Simulation summary

| formula | case | functional | remark | result |
|---|---|---|---|---|
| reaction Al(dmap)(CH3)2* → Al(CH3)2* + dmap* on Al-terminated θ-CuAl2(001) | dmap: 1-dimethylamino-2-propoxide | rev-vdW-DF2 | this method puts whole depositions too far uphill | ΔE_r (each adsorbed species calculated separately) 0.29 eV |
| a-SiO2 (4.1 OH/nm²) | reaction O-H* + HfCp(NMe2)3 → O-Hf(C5H5)(NMe2)2* + HNMe2 (HfCp(NMe2)3 = (cyclopentadienyl)tris(dimethylamido)hafnium) at a full inhibitor layer of butyl(dimethylamino)dimethylsilane (bound by SiMe2(nBu)(NMe2) + H* → SiC6H15* + C2H7N; 2.1 per nm²), less one molecule per cell,, 1.45 nm² cell | HSE06-D3(BJ)//r²SCAN+rVV10 | not checked against measurements; one patch of a glass that a learned potential made; the slab has a lower form | energy change of reaction from isolated reactants to adsorbed products -2.01 eV; reaction energy from the separated reactants to the separated products -1.61 eV |
| amorphous Al2O3 with 7.2 OH per nm² | reaction O-H* + Ru(PhEt)(Et-chd) → O-Ru(PhEt)(Et-chd·H)* (Ru(PhEt)(Et-chd) = (1-ethyl-1,4-cyclohexadiene)(ethylbenzene)ruthenium), 1.11 nm² cell | HSE06-D3(BJ)//r²SCAN+rVV10 | not checked against measurements; one patch of a glass that a learned potential made; the slab has a lower form | energy change of reaction from isolated reactants to adsorbed products -0.25 eV |
| α-AlF3(01-12) with one added AlF3 unit | ligand transfer F* + SiBr4 → Br* + SiFBr3, which hands Br to the added Al atom (originally bonded to 5 F), 1.92 nm² cell | rev-vdW-DF2//r²SCAN+rVV10 | not checked against measurements; the product has a lower form | reaction energy from the separated reactants to the separated products 0.13 eV; E_des(product) 0.45 eV |
| Ru(0001) with 4.0×10¹⁴ Cl/cm² on its terrace | etch step *RuO2 + *Cl → RuO2Cl(g) (the Ru is an adatom, and takes Cl from the terrace), 1.01 nm² cell | rev-vdW-DF2//r²SCAN+rVV10 | not checked against measurements | energy of reaction to the adsorbed products, desorption energy not included 0.57 eV; reaction energy, final state the adsorbed product in its most stable form found 0.43 eV |
| H loss from adsorbed CH2NCH to give CH2NC* and H* on β-Mo2N(001) with Mo/N termination | - | r²SCAN+rVV10//rev-vdW-DF2 | not checked against measurements; the program warned about an electronic state | ΔE_r (each adsorbed species calculated separately) 0.18 eV |
| bare Mo(110) | reaction Mo(CO)6 → Mo(CO)5* + CO* at a full inhibitor layer of HCOOH (bound by HCOOH → CHO2* + ½ H2; 7.2 per nm²), less one molecule per cell,, 1.54 nm² cell | optB88-vdW//r²SCAN+rVV10 | not checked against measurements; the inhibitors move aside, over an unknown barrier | energy change of reaction from isolated reactants to adsorbed products -1.20 eV |
| scission of CH2OH* into HCHO* and H* on the (011) face of PtSi terminated by Si (axes b < a < c) | - | RPBE//rev-vdW-DF2 | not checked against measurements | ΔE_r (each adsorbed species calculated separately) -0.78 eV |
| dissociation of adsorbed CNH2 into adsorbed CNH and H on Ni/Si-terminated NiSi(010) (b < a < c setting) | - | r²SCAN+rVV10//rev-vdW-DF2 | not checked against measurements | ΔE_r (each adsorbed species calculated separately) 0.07 eV |
| TiN(111) terminated by a full O overlayer where the next N plane would sit, with one H per three O | reaction O-H* + HfCp(OMe)3 → O-Hf(C5H5)(OMe)2* + MeOH (with further changes of bonds; HfCp(OMe)3 = (cyclopentadienyl)trimethoxohafnium), 0.93 nm² cell | RPBE//r²SCAN+rVV10 | not checked against measurements; other bonds change too | reaction energy from the separated reactants to the separated products 0.25 eV; energy of desorption of the volatile product -0.34 eV |
| Cu–Cl bond cleavage in adsorbed CuCl on Cu(111), leaving Cu* and Cl* | - | r²SCAN+rVV10//rev-vdW-DF2 | this method puts whole depositions too far uphill | ΔE_r (each adsorbed species calculated separately) 0.04 eV |
| AlN(0001) with 75% of the surface Al atoms bearing NH2 and 25% bearing NH3 | reaction N-H* + Ru(cymene)(chd) → N-Ru(chd)(cymene·H)* (Ru(cymene)(chd) = (1,3-cyclohexadiene)(p-cymene)ruthenium), 1.00 nm² cell | HSE06-D3(BJ)//r²SCAN+rVV10 | not checked against measurements; the path runs on past a lower product; the polar slab has an unscreened field | energy change of reaction from isolated reactants to adsorbed products 1.47 eV |